First-principles data

## BaTeCl6 (P63/m)
r2SCAN+rVV10 results
E_f: -1.6 eV/atom

## HgBeF4 (Fddd)
r2SCAN+rVV10 results
E_f: -2.6 eV/atom

## marcasite iron disulfide (Pnnm)
DFT-PBE results
E_f: -0.5 eV/atom
lab value: formation enthalpy = -0.5852 eV/atom (marcasite, 298 K)

## Rb2KAu7 (R3m)
DFT-r2SCAN results
E_f: -0.3 eV/atom

## Li4Bi4Cu2S9 (R-3m)
r2SCAN+D4 results
E_f: -0.7 eV/atom

## LaMnPO (P4/nmm)
DFT-HSE06 results
E_f: -2.2 eV/atom

## SrMg(SO4)2 (C2/m)
DFT-PBE results
E_f: -2.1 eV/atom

## Zr4Sb5 (P63/mcm)
r2SCAN+rVV10 results
E_f: -0.6 eV/atom

## Cd2Sb3Br (C2/c)
r2SCAN+rVV10 results
E_f: -0.3 eV/atom

## beta′-AuZn
DFT-r2SCAN results
E_f: -0.2 eV/atom
lab value: formation enthalpy = -46.1 kJ/mol (298 K)

## thallium indium diselenide (I-4m2)
r2SCAN+rVV10 results
E_f: -0.6 eV/atom

## Sr2NI (R-3m)
DFT-PBE results
E_f: -1.1 eV/atom

## GdYCo4B4 (P4/mmm)
DFT-r2SCAN results
E_f: -0.5 eV/atom

## V2F7 (P2/c)
r2SCAN+D4 results
E_f: -3.2 eV/atom

## SnVF8 (Imm2)
r2SCAN+rVV10 results
E_f: -2.8 eV/atom

## cadmium silicon arsenide (C222)
DFT-r2SCAN results
E_f: -0.2 eV/atom
lab value: CdSiAs2 (I-42d): formation enthalpy = -74.5 kJ/mol